compound  case  functional  remark  result
bare TiN(100)  bis(cyclopentadienyl)nickel adsorbed on a full inhibitor layer of aniline (bound by aniline → C6H6N* + ½ H2; 4.5 per nm²), less one molecule per cell,, 1.78 nm² cell  r²SCAN+rVV10  -  shortest distance from the molecule's H to an inhibitor's H 2.21 Å; height of the precursor's Ni above the undisturbed layer's top heavy atom 2.0 Å; net Bader charge of the adsorbed molecule 0.00 e
OH-terminated amorphous SiO₂ (4.1 OH nm⁻²)  reaction Co(CO)3(NO) → Co(CO)2(NO)* + CO at a full inhibitor layer of (dimethylamino)trimethylsilane (bound by SiMe3(NMe2) + H* → SiC3H9* + C2H7N; 2.8 per nm²), less one molecule per cell,, A = 1.45 nm² per cell  optB88-vdW//r²SCAN+rVV10  not checked against measurements; from a constrained structure, not a true saddle; one patch of a glass that a learned potential made; the slab has a lower form  transition-state energy (relative to the separated reactants) 0.74 eV; activation barrier (from the adsorbed state) 1.47 eV; shift of the transition-state energy by the inhibitor (inhibited less uninhibited surface, each at its best site) 0.18 eV
OH-terminated amorphous HfO₂ (6.7 OH nm⁻²)  reaction Hf(NO3)4 → Hf(NO3)3* + NO3* at a full inhibitor layer of (dimethylamino)trimethylsilane (bound by SiMe3(NMe2) + H* → SiC3H9* + C2H7N; 2.5 per nm²), 1.19 nm² surface unit cell, gas-phase pressure of 10 Pa  transition-state theory on rev-vdW-DF2//r²SCAN+rVV10  not checked against measurements; from a constrained structure, not a true saddle; one patch of a glass that a learned potential made; the top may be a constrained point on the way into the layer; the top of the way in, as none of the reaction's own was located; with estimated vibrations  Arrhenius activation energy of the reaction from the adsorbed state (250 °C) 0.80 eV; log10 of the rate constant of the reaction from the adsorbed state in s⁻¹ (250 °C) 2.4; log10 of the reverse rate constant in s⁻¹ (250 °C) 6.2; log10 of the forward rate per site in s⁻¹, ignoring the reverse reaction (250 °C) -6.9
bare W(110) surface  reaction Hf(NMe2)4 → C8H23HfN4* + H* (by C-H scission; Hf(NMe2)4 = tetrakis(dimethylamido)hafnium) at a full inhibitor layer of (dimethylamino)dimethyl(octyl)silane (bound by SiMe2(nOct)(NMe2) → SiC11H26N* + CH3*; 1.3 per nm²), less one molecule per cell,, A = 1.48 nm² per cell  optB88-vdW//r²SCAN+rVV10  not checked against measurements  transition-state energy (relative to the separated reactants) -0.70 eV; activation barrier (from the adsorbed state) 0.63 eV; shift of the transition-state energy by the inhibitor (inhibited less uninhibited surface, each at its best site) 2.23 eV; reaction energy (from the separated reactants to the adsorbed products) -2.45 eV
bare Cu(111)  tris(tert-butoxy)(hydroxy)silane adsorbed on a full inhibitor layer of butanethiol (bound by BuSH → C4H9S* + ½ H2; 6.1 per nm²), less one molecule per cell,, 1.48 nm² cell  optB88-vdW//r²SCAN+rVV10  not checked against measurements  molecular adsorption energy (negative if bound) -0.89 eV
amorphous MoO3 with 4.1 OH per nm² (a model of molybdenum's native oxide), carrying the product of Ru(dmbd)(CO)3 → Ru(dmbd)(CO)2* + CO  reaction Ru(dmbd)(CO)2* + H2 → Ru(dmbd)(CO)2(H2) (which leaves the surface), 1.46 nm² surface unit cell, gas-phase pressure of 10 Pa  transition-state theory on rev-vdW-DF2//r²SCAN+rVV10  not checked against measurements; a structure isn't fully relaxed; its electronic state is in doubt; one patch of a glass that a learned potential made; the precursor's own reaction is doubtful  Arrhenius activation energy of desorption of the gaseous product (250 °C) 0.63 eV; log10 of the rate constant of desorption of the gaseous product in s⁻¹ (250 °C) 10.4
bare Ru(0001) surface  reaction Cu(dmap)2 → C10H23CuN2O2* + H* (by C-H scission; Cu(dmap)2 = bis(1-dimethylamino-2-propoxo)copper), 1.57 nm² surface unit cell, gas-phase pressure of 10 Pa  transition-state theory on rev-vdW-DF2//r²SCAN+rVV10  this method missed its lab check on sticking probabilities; other bonds change too; the adsorbed molecule has a nearly broken bond  Arrhenius activation energy of the reaction from the adsorbed state (250 °C) 0.61 eV; log10 of the rate constant of the reaction from the adsorbed state in s⁻¹ (250 °C) 6.7
amorphous Si₃N₄ with 4.3×10¹⁴ cm⁻² NH₂ and 4.3×10¹⁴ cm⁻² NH  H2O adsorbed on a full inhibitor layer of butyltrihydroxysilane (bound by Si(nBu)(OH)3 + NH2* → SiC4H11O3* + NH3; 3.4 per nm²), A = 1.16 nm² per cell  transition-state theory on r²SCAN+rVV10  this method missed its lab check on layers' densities and losses; one patch of a glass that a learned potential made; the slab has a lower form  Arrhenius activation energy of molecular desorption (250 °C) 0.45 eV; log10 of the prefactor of molecular desorption in s⁻¹ (250 °C) 16.5; log10 of the rate constant of molecular desorption in s⁻¹ (150 °C) 11.2; log10 of the rate constant of molecular desorption in s⁻¹ (250 °C) 12.2; log10 of the rate constant of molecular desorption in s⁻¹ (350 °C) 12.9
Ge(100)-(2×1), with one H on each dimer atom  reaction Ge-H* + RuO4 → Ge-(RuO4·H)*, 1.28 nm² cell  HSE06-D3(BJ)//r²SCAN+rVV10  not checked against measurements  reaction energy (from the separated reactants to the adsorbed products, with the surface annealed) -3.30 eV
bare Co(0001) surface  trichloro(cyclopentadienyl)hafnium adsorbed, A = 0.84 nm² per cell  transition-state theory on optB88-vdW//r²SCAN+rVV10  not checked against measurements  Arrhenius activation energy of molecular desorption (250 °C) 1.61 eV; log10 of the rate constant of molecular desorption in s⁻¹ (150 °C) -1.0; log10 of the rate constant of molecular desorption in s⁻¹ (250 °C) 2.7; log10 of the rate constant of molecular desorption in s⁻¹ (350 °C) 5.2; log10 of the rate constant of molecular desorption in s⁻¹ (450 °C) 6.9
bare TaN(100), cubic phase, distorted  reaction Ru(EtCp)(NC4H4) → Ru(EtCp)* + NC4H4* (Ru(EtCp)(NC4H4) = (ethylcyclopentadienyl)(pyrrolyl)ruthenium), 1.54 nm² surface unit cell, gas-phase pressure of 10 Pa  transition-state theory on r²SCAN+rVV10  this method missed its lab check on sticking probabilities; a higher saddle may lie on the way; a structure isn't fully relaxed; the ideal slab's distortion is peculiar to this cell  log10 of the reverse rate constant in s⁻¹ (250 °C) 6.4
native oxide of Co metal (wurtzite CoO(0001) model, 5.7 bridging OH groups per nm²)  reaction HfCl4 → HfCl3* + Cl* at a full inhibitor layer of 3-hexyne (bound by hexyne + H* → C6H11*; 2.8 per nm²), 1.40 nm² surface unit cell, gas-phase pressure of 10 Pa  transition-state theory on optB88-vdW//r²SCAN+rVV10  not checked against measurements; from a constrained structure, not a true saddle; in the adsorbed product the ligand only bridges to the surface; the product can fall back, so it assumes a further step that takes 1 s; the top may be a constrained point on the way into the layer; the top of the way in, as none of the reaction's own was located; this method nearly closes the oxide's gap; with estimated vibrations  log10 of the net rate per site in s⁻¹, ignoring competing reactions (150 °C) -6.3; log10 of the net rate per site in s⁻¹, ignoring competing reactions (250 °C) -7.6; log10 of the net rate per site in s⁻¹, ignoring competing reactions (350 °C) -8.4
bare Mo(110) surface  reaction Mo(CO)6 → Mo(CO)5* + CO* at a full inhibitor layer of hexafluoroacetylacetone (enol) (bound by Hhfac → C5HO2F6* + ½ H2; 2.6 per nm²), less one molecule per cell,, 1.54 nm² surface unit cell, gas-phase pressure of 10 Pa  transition-state theory on r²SCAN+rVV10  not checked against measurements; from a constrained structure, not a true saddle; the top may be a constrained point on the way into the layer; with estimated vibrations  log10 of the reverse rate constant in s⁻¹ (250 °C) -17.7; log10 of the reaction probability per collision (250 °C) -0.2
amorphous Ta2O5 with 4.7 OH per nm², carrying the product of O-H* + MoOCl4 → O-MoOCl3* + HCl  H2 adsorbed, 1.27 nm² cell, gas at 10 Pa  transition-state theory on r²SCAN+rVV10  not checked against measurements; one patch of a glass that a learned potential made; the precursor's own reaction is doubtful; the slab has a lower form  log10 of the equilibrium fractional coverage by the intact molecule, ignoring reactions (250 °C) -7.8
amorphous WO3 with 4.1 OH per nm² (a model of tungsten's native oxide)  reaction O-H* + Mo(PhEt)2 → O-Mo(PhEt)(PhEt·H)* (Mo(PhEt)2 = bis(ethylbenzene)molybdenum), 1.46 nm² cell  HSE06-D3(BJ)//r²SCAN+rVV10  not checked against measurements; its electronic state is in doubt; one patch of a glass that a learned potential made; the path runs on past a lower product  reaction energy (from the separated reactants to the adsorbed products) -1.10 eV
H-terminated 4H-SiC(0001) (one H per surface Si atom)  reaction Si-H* + Hf(NEtMe)4 → Si-Hf(NEtMe)3* + HNEtMe (Hf(NEtMe)4 = tetrakis(ethylmethylamido)hafnium), 1.56 nm² surface unit cell, gas-phase pressure of 10 Pa  transition-state theory on HSE06-D3(BJ)//r²SCAN+rVV10  r2SCAN+rVV10 missed its lab check on sticking probabilities; a lower path may exist; on the hexagonally stacked one of this polytype's two terraces; the saddle may be that of another motion  Arrhenius activation energy of the reaction from the adsorbed state (250 °C) 1.67 eV; log10 of the rate constant of the reaction from the adsorbed state in s⁻¹ (250 °C) -6.0; log10 of the reverse rate constant in s⁻¹ (250 °C) 1.0; log10 of the reaction probability per collision (250 °C) -17.7
Si(100)-(2×1), with one NH2 and one H on each dimer, and every NH2 on the same side of the row  HfCl4 adsorbed on a full inhibitor layer of butanethiol (bound by BuSH + NH2* → C4H9S* + NH3; 3.4 per nm²), 1.18 nm² cell  HSE06-D3(BJ)//r²SCAN+rVV10  not checked against measurements  molecular adsorption energy (negative if bound) -1.08 eV
amorphous Al2O3 with 7.2 OH per nm²  bis(acetylacetonato)dioxomolybdenum adsorbed on a full inhibitor layer of (dimethylamino)trimethylsilane (bound by SiMe3(NMe2) + H* → SiC3H9* + C2H7N; 2.7 per nm²), less one molecule per cell,, 1.11 nm² cell  r²SCAN+rVV10  not checked against measurements; crowded by its periodic images; one patch of a glass that a learned potential made; the slab has a lower form  molecular adsorption energy (negative if bound) -1.57 eV
hydroxylated monoclinic ZrO2(-111), with 4.5 bridging OH per nm², carrying the product of Ru(chd)(CO)3 → Ru(chd)(CO)2* + CO  reaction Ru(chd)(CO)2* + H2 → RuH(CO)2(chd·H)*, A = 1.33 nm² per cell  HSE06-D3(BJ)//r²SCAN+rVV10  not checked against measurements; other bonds change too; the reference surface relaxed to a lower form; the saddle may be that of another motion  transition-state energy (relative to the separated reactants) 0.73 eV
Cl-terminated Si₀.₅Ge₀.₅(100)-(2×1) (one Cl per dimer atom)  SiH3Cl adsorbed, 1.22 nm² surface unit cell, gas-phase pressure of 10 Pa  transition-state theory on r²SCAN+rVV10  not checked against measurements; one random arrangement of the alloy  log10 of the equilibrium fractional coverage by the intact molecule, ignoring reactions (250 °C) -9.4